MgHg2PbTeS3 (space group P1) / PET-MAD-S 1.6 (machine-learned potential) / Debye temperature (elastic) 140.4 K